First-principles data

* In3AlN4 (#8), Ho_{In}, site 2a at 0.24 0 0.91, in equilibrium with the phases into which the crystal would decompose: r²SCAN with HSE06 band edges formation energy ΔE_f with the Fermi level at the center of the bandgap 0.70 eV
* (InxLa1−x)2O3 (x = 0.375) (#206), disordered solid solution: HSE06 (remark: The cell didn't keep the structure that is given, since its atoms moved up to 0.9 Å from their sites, so its values are those of a distorted form) theoretical band gap including spin-orbit coupling 3.85 eV
* CsKZrS3 (#15), V_{S}, site 4e at 0 0.79 0.25: r²SCAN+rVV10 with HSE06 band edges (remark: further charges may be stable) zero-phonon line energy E_ZPL for capture of a hole by the defect with charge +1 1.67 eV, lattice relaxation energy for hole capture by the +1 charge state 0.68 eV, average phonon energy for hole capture in charge state +1 29 meV, Huang–Rhys factor S (lower bound, hole capture, q = +1) 23.5, classical barrier ΔE_b for non-radiative hole capture in the +1 charge state 0.37 eV, PL band maximum ħω_max for radiative capture of a VBM hole in charge state +1 1.00 eV
* CuV3O8 (#2), (10-2) slab, terminated by O over O: r2SCAN surface energy γ 0.40 J m⁻²
* C17H17ClN2O3 (#2), V_{O}, site 2i at 0.36 0.1 0.65, in equilibrium with the phases into which the crystal would decompose: r²SCAN+rVV10 with HSE06 band edges (remark: Its formation energy is below zero at every Fermi level, so either the crystal takes up this defect in bulk, or a competing phase that would limit it isn't listed) formation energy ΔE_f with the Fermi level at the center of the bandgap -0.43 eV
* Ba2SrO3 (#71), V_{O}, site 4j at 0.5 0 0.15: r²SCAN with HSE06 band edges (remark: further charges may be stable) zero-phonon line energy E_ZPL for capture of a hole by the defect with charge +1 2.21 eV, lattice relaxation energy for hole capture by the +1 charge state 0.62 eV, average phonon energy for hole capture in charge state +1 40 meV, Huang–Rhys factor S (lower bound, hole capture, q = +1) 15.6, classical barrier ΔE_b for non-radiative hole capture in the +1 charge state 1.01 eV, PL band maximum ħω_max for radiative capture of a VBM hole in charge state +1 1.59 eV
* ScAl3C3 (#194), Si_{Al}, site 2c at 1/3 2/3 0.25: r²SCAN with HSE06 band edges (remark: further charges may be stable) (1+/0) defect level above the top of the valence band 0.74 eV, (1+/0) defect level below the bottom of the conduction band 0.00 eV
* Rb3AuGe4 (#59), P_{Ge}, site 4f at 0.55 0.25 0.56: r²SCAN with HSE06 band edges (remark: further charges may be stable) N_unpaired (q = +1) 0.00, N_unpaired (q = 0) 1
* alpha-FeSO4 (#63), (001) slab, terminated by half a layer of Fe over O: r²SCAN+U theoretical surface electronic gap 2.48 eV
* Ba3Sc4O9 (#166), Fe_{Sc}, site 6c at 0 0 0.28: r²SCAN with HSE06 band edges (remark: further charges may be stable) N_unpaired (q = +2) 3, N_unpaired (q = +1) 4, N_unpaired (q = 0) 5, N_unpaired (q = -1) 4
* β-MgPd3 (Pm-3m), (110) surface, ending in 2 Pd over MgPd: r2SCAN work function 4.52 eV
* brookite TiO2 (Pbca), Pm on Ti's site: r²SCAN with HSE06 band edges non-4f unpaired-electron count for net charge +2 1, non-4f unpaired-electron count for net charge +1 0.00, non-4f unpaired-electron count for net charge -1 0.00
* Sr14Sn3As12 (#146): r²SCAN+rVV10 theoretical band gap E_g 1.21 eV
* KTP-type RbTiO(PO4), V_{O}, site 4a at 0.22 0.55 0.68: r²SCAN with HSE06 band edges (remark: further charges may be stable) zero-phonon line energy E_ZPL for capture of a hole by the defect with charge +1 3.61 eV, lattice relaxation energy for hole capture by the +1 charge state 0.62 eV, average phonon energy for hole capture in charge state +1 91 meV, Huang–Rhys factor S (lower bound, hole capture, q = +1) 6.8, classical barrier ΔE_b for non-radiative hole capture in the +1 charge state 3.58 eV, PL band maximum ħω_max for radiative capture of a VBM hole in charge state +1 2.99 eV
* Mn2CoAl3 (P4/mmm), (100) surface, ending in half a plane of Al over Mn2Co: r2SCAN half the trace of the surface stress tensor (tensile positive) 1.3 N/m
* NaPO3NH3 (P63), F on O's site: r²SCAN with HSE06 band edges (1+/1-) defect level above the top of the valence band 4.63 eV, (1+/1-) defect level below the bottom of the conduction band 2.44 eV